First-principles data

Al1 Co1 Cu1 Ti1 (No. 25) was studied in optB86b-vdW, where its atomic volume equals 13.0 Å³/atom.